monoclinic K₃BiO₄ in No. 13 | DFT-HSE06 | computed band gap 2.53 eV